Simulation summary

We ran GGA-PBE on a neutral Rh-on-Na antisite in Na2LiRh3O6 in C2/m (36-atom cell, from the pure elements) and found that its energy of formation is 5.03 eV. When Mn2Fe4CoNi in P4mm, tetragonal is calculated with SevenNet-l3i5 (machine-learned potential) (remark: doubtful: it relaxed to a cell whose proportions differ from the given one's by over 8%), the ΔE_mix vs. P4mm MnFe2Co and P4mm MnFe2Ni is -1.037 meV/atom. When a film, in (10-10) orientation, of CaLi2 (~11 Å thick, outermost Ca replaced by Ba) is calculated with GGA-PBE, the workfunction is 2.15 eV. We ran LDA on ordered Zr0.5Ti0.5GeSi in C2, monoclinic and found that its electronic density of states near the Fermi level (within about 0.4 eV) is 0.342 states/eV per atom.